DFT results

compound & symmetry & case & theory & remark & result \\
\hline
Au4CuGa & Cmmm & - & DFT-r2SCAN & - & lattice constant a 4.202 Å; b 10.94 Å; lattice constant c 4.207 Å; volumetric mass density 15.82 g cm⁻³; avg. NN distance r_NN 2.695 Å; minimum interatomic distance 2.692 Å \\
hexagonal Ca1 H1 P1 Zn1 (11-20) & P6_3mc & slab thickness = 4.0 Å & r2SCAN+rVV10 & - & electron affinity 2.41 eV \\
tetragonal calcium rhodium arsenide CaRh4As3 & P4/mmm & - & DFT-PBEsol & - & near-Fermi-level density of states (DOS, window half-width ≈ 0.4 eV) 0.453 states/eV per atom \\
tetragonal Hf1 Se1 Te1 & I-4m2 & As on the Se site (As_{Se}), 1 out of 8 & DFT-r2SCAN & - & lattice constant a 7.889 Å; lattice constant c 11.27 Å; average of the 3 shortest interatomic distances from the doping site 2.633 Å; atomic volume change ΔΩ/Ω_0 -0.723 % \\
tetragonal intermetallic MgAuZn2 (100) & I4/mmm & slab thickness = 6.0 Å & HISS+SOC & - & workfunction 4.16 eV \\
tetragonal intermetallic Fe2CoNi4 (110) & I4/mmm & slab thickness = 7.0 Å & DFT-r2SCAN & - & avg. NN distance r_NN 2.420 Å; slab thickness d between the centres of the outermost atoms 5.394 Å; minimum interatomic distance 2.403 Å \\
rhombohedral rubidium indium bismuth hydride RbInBiH & R3m & Sb on the Bi site (Sb_{Bi}), 1 out of 8 & DFT-r2SCAN & - & substitution energy E_sub -0.28 eV \\
In3Al2AsSb4 & I-4m2 & (100) surface, 8.9 Å film & WC & - & electron affinity 3.91 eV \\
monoclinic Mg3 Se1 Te2 (010) & Cc & slab thickness = 6.7 Å & HSEsol & - & calculated smallest valence-to-conduction band gap at the same k-point 3.089 eV \\
Mg3Au2In & P4/mmm & - & DFT (LDA) & doubtful & near-Fermi-level density of states (DOS, window half-width ≈ 0.2 eV) 0.328 states/eV per atom \\
intermetallic CaAuGa & - & (100) film, thickness: approx. 8 Å, indexing: ordered cell & DFT-PBEsol & - & near-Fermi-level density of states (DOS, window half-width ≈ 0.2 eV) 0.685 states/eV per atom \\
tetragonal calcium zirconium phosphide CaZrP (100) & P4/nmm & slab thickness = 18.5 Å & DFT-r2SCAN & - & avg. NN distance r_NN 2.855 Å; slab thickness d between the centres of the outermost atoms 16.77 Å; minimum interatomic distance 2.664 Å \\
cubic antiperovskite Ca3GeO & Pm-3m & Cl substituting for O, 1 in 8 & DFT-PBEsol & - & calculated E_LUMO − E_HOMO 0.000 eV \\
orthorhombic zirconium tin selenide ZrSnSe4 & Imm2 & - & rVV10 & - & E_form -0.80 eV/atom \\
HNiOCl & R3m & (010) surface, 6.5 Å film & DFT-HSE06 & doubtful: it includes the strain energy of another functional's geometry & surface energy per unit area 0.36 J m⁻² \\
W5Mo7 & P2/m & neutral W vacancy (site 4 of 4), 24-atom cell & DFT-r2SCAN & - & near-Fermi-level density of states (DOS, window half-width ≈ 0.4 eV) 0.543 states/eV per atom \\
monoclinic intermetallic Nb2Ni7 (001) & C2/m & slab thickness = 17.6 Å & DFT-r2SCAN & - & near-Fermi-level density of states (DOS, window half-width ≈ 0.2 eV) 0.831 states/eV per atom \\
SrCa3Pt & Pm-3m & Ag substituting for Pt, 12.5% Ag & DFT-HSE06 & - & near-Fermi-level density of states (DOS, window half-width ≈ 0.4 eV) 0.585 states/eV per atom \\
orthorhombic calcium copper oxide CaCu2O3 & Pmmn & - & DFT-r2SCAN & - & near-Fermi-level density of states (DOS, window half-width ≈ 0.4 eV) 0.273 states/eV per atom \\
orthorhombic strontium trisulfide & Aea2 & - & MS1 & - & volume 26.2 Å³ per atom \\
AlB2-type titanium diboride & - & Ge on the Ti site (Ge_{Ti}), 1 out of 8 & DFT-r2SCAN & - & substitution energy E_sub 7.62 eV \\
NiAs-type titanium monoselenide & P6_3/mmc & Mo on the Ti site (Mo_{Ti}), 1 out of 18 & TM & - & near-Fermi-level density of states (DOS, window half-width ≈ 0.4 eV) 0.689 states/eV per atom \\
tetragonal intermetallic Sc3Ni2Ga & P4/mmm & Cu on the Ni site (Cu_{Ni}), 1 out of 8 & DFT-PBEsol & - & substitution energy E_sub 0.41 eV \\
monoclinic silver lead bromide Ag2PbBr4 (110) & C2/m & slab thickness = 12.7 Å & DFT-HSE06 & doubtful: it includes the strain energy of another functional's geometry & surface energy per unit area 0.15 J m⁻² \\